rhombohedral GaCrF6 [R-3, no. 148] by DFT (HSE06) → bandgap of the HSE06 calculation used as input to G0W0 5.31 eV